With r2SCAN meta-GGA, we obtain for interstitial Ag in Si2N2O (Cmc21) (in the lowest form on its migration path) (remark: not checked against measurements) a ΔV_rel (q = +1, E_F = E_V) of 1.4 Å^3 and a V_rel (q = +1, E_F = CBM) of 12.0 Å^3.
Calculations on the gas-phase dissociative ionization e⁻ + BCl2(acac) → BCl(acac) + Cl⁺ + 2 e⁻ (acac: acetylacetonato) with CCSD(T)//ωB97X-D3(BJ) (remark: not checked against measurements) yield a thermochemical threshold at 0 K of 16.20 eV.
Calculations on a surface O atom (bonded to 2 Zn, and to Si of the adsorbate; level with the adsorbate-free surface's top heavy atom) beside reacted Si2H6 (split into H4Si2 (on O and Zn) and 2 × H (on Zn)) on pristine (10-10)-oriented slab of wurtzite-phase ZnO (adsorbed at a surface density of 0.75 × 10¹⁴ per cm²) with PBEsol ΔSCF on r2SCAN+rVV10 geometries (remark: its lab check passed, but had no case like this; other products may be lower) yield an O 1s binding energy (referenced to the vacuum level of the adsorbate-free surface, calibrated to one measured line) of 536.68 eV and an oxygen 1s core-electron binding energy shift (ΔCEBE) from the same level in the substrate of 1.07 eV.
Calculations on Cr in an interstitial position in HfC (hafnium carbide) (Fm-3m) with r2SCAN meta-GGA yield a partial charge on chromium from Bader analysis of 0.90 e, a μ(Cr) of 0 μ_B, an Ω_rel of 19.9 Å^3, a shortest Cr-C interatomic distance of 1.89 Å and a shortest Cr-Hf interatomic distance of 2.39 Å.
With harmonic transition-state theory on RPBE//rev-vdW-DF2, we obtain for cyclo[CH(SiI)CHCHCHCH]* → cyclo[CH(Si)CHCHCHCH]* + I* on the Si-terminated (110) surface of Mo₅Si₃ (remark: a bond is so stretched that an adsorbate may be little more than its pieces; the barrier may be far too high, as the path may not begin at the reactant's lowest pose) a 200 °C forward rate constant, log10(k/s⁻¹) of 10.2, a 300 °C forward rate constant, log10(k/s⁻¹) of 10.7 and a 400 °C forward rate constant, log10(k/s⁻¹) of 11.0.
Calculations on diffusion of the pair of substitutional Mg and a vacancy on Si sites along the (114)[1-10] symmetric tilt grain boundary in C11b MoSi2 with r2SCAN meta-GGA (remark: not checked against measurements) yield a migration activation energy E_a,m parallel to [1-10] of 2.56 eV, a migration activation energy E_a,m parallel to [22-1] of 4.86 eV and a minimum migration barrier over directions, relative to the bulk value of 1.70 eV.
Calculations on WF₆ on Si-terminated tetragonal WSi₂(112) with 6.4 preadsorbed Cl atoms per nm² (slab area 1.24 × 10⁻¹⁴ cm² per cell) with rev-vdW-DF2 (remark: the surface itself rearranges; the layer has a lower arrangement that the search missed; may include a further rebuilding of the surface) yield a net adsorbate charge (Bader partitioning of the electron density) of -0.13 e, an adsorbate-induced work function change of 0.22 eV and a highest-frequency harmonic mode of the adsorbate of 695 1/cm.
With r2SCAN meta-GGA, we obtain for Fe in an interstitial position in ordered Ga₀.₇₅Al₀.₂₅P (P-43m) (atomically ordered alloy) a net atomic charge of Fe from Bader analysis, defect charge state +2 of 0.76 e, a net atomic charge of Fe from Bader analysis, defect charge state +1 of 0.55 e and a net atomic charge of Fe from Bader analysis, defect charge state 0 of 0.28 e.
Calculations on 3C-SiC (F-43m) with Mg on 3.12% of the Si sites (1.5×10²¹ cm⁻³) (periodic array of neutral dopants, at the undoped r2SCAN lattice, no spin-orbit coupling) with LAK on r2SCAN geometries (remark: not checked against measurements; its carriers are neither clearly free nor bound) yield a change in CBM energy due to doping, with the host atom cores as reference of 0.099 eV, a fraction of spectral weight preserved at the conduction band edge of 98 %, a Mg character of the CBM of 0.8 % and a spin splitting at the bottom of the conduction band (E_minority − E_majority) of -0.004 eV.
Calculations on PF₃/Rh(100) with rev-vdW-DF2 (remark: this method missed its lab check on binding energies) yield an adsorption Gibbs free energy ΔG_ads(T, p) at T = 200 °C and p = 10 Pa, harmonic approximation of -0.58 eV, an adsorption Gibbs free energy ΔG_ads(T, p) at T = 300 °C and p = 10 Pa, harmonic approximation of -0.34 eV and an adsorption Gibbs free energy ΔG_ads(T, p) at T = 400 °C and p = 10 Pa, harmonic approximation of -0.09 eV.
With HSE06 ΔSCF on r2SCAN geometries, we obtain for a defect pair of a substitutional Ge impurity at the Zr site and a substitutional Ti impurity at the Zr site in monoclinic ZrO₂ (P2₁/c) (charge -2, atom: O with 1 Ti at 1.85 Å, 1 Ge at 2.02 Å and 1 Zr at 2.18 Å, 1.9 Å from the defect) (remark: such values missed their lab check) a ΔE_B(O 1s) relative to the same site in the perfect lattice of -0.37 eV and an O 1s BE shift referenced to the mean over O sites in the pristine host of -0.62 eV.
Calculations on an In atom (bonded to 5 O; 2.98 Å from the defect) at an O vacancy (charge 0; the missing O was bonded to 4 Zn; nearest metals Zn at 1.6 Å, Zn at 1.7 Å, Zn at 1.8 Å, Zn at 2.5 Å and In at 3.0 Å) in non-crystalline In-Zn oxide of metal composition In:Zn = 1:5 with r2SCAN meta-GGA (remark: such values missed their lab check, which had only other elements; a learned potential made the glass; it may ionize in a larger cell) yield a ¹¹⁵In NQCC (C_Q) of -259 MHz and a η (EFG) of 0.35.
With r2SCAN meta-GGA, we obtain for a Si dangling bond (backed by three Si, a centre of the Pb family) with added H near the interface of interface model 2 of SiO₂ on Si(001) (located in Si, interface 2 at a distance of 1.3 Å) (remark: one site in one model; shallow levels aren't counted; a lower structure may be missing) a q for all E_F within the Si band gap of 0.00 e.
With optB86b-vdW on r2SCAN geometries, we obtain for vacancy-mediated migration of Sn in NbN (niobium nitride) (P-6m2) (Nb sublattice, paired with V_Nb, rich limits at the elemental references or the onset of spontaneous vacancy formation, other compounds not considered) (remark: the same calculation in r2SCAN missed its lab check; diffusion in real samples may be far faster) an E_a for diffusion, equilibrium c_v, Nb-rich of 6.55 eV and an E_a for diffusion, equilibrium c_v, N-rich of 3.88 eV.
Calculations on the Si vacancy (V_Si) near the Al₂O₃/4H-SiC(0001) interface (depth 3.3 Å in 4H-SiC from interface 1, Si-face (0001) 4H-SiC/Al₂O₃, 4-fold C-coordinated site) with HSE06 hybrid DFT (remark: one site in one model; this method missed its lab check) yield an effective correlation energy U_eff at charge state -2 of 0.50 eV and an effective correlation energy U_eff at charge state -3 of 0.54 eV.
Calculations on the reaction Si-C + HCl → Si-Cl + H-C of one molecule with one Si-C bond in amorphous Si-O-C network in which 9% of the atoms are C and none are H (model stoichiometry Si₄₂C₁₀O₆₄) (Si–C 1.89 Å, one bond taken as typical, target Si linked to 3 O and 1 C, outgoing C linked to 4 Si at 107°/114°/117° to the bond) with r2SCAN+rVV10 (remark: this method missed its lab check on reaction energies; the glass is a bond-switching model) yield a net reaction energy E_rxn (reference: molecule in vacuum and empty glass matrix, negative values favorable) of 1.78 eV.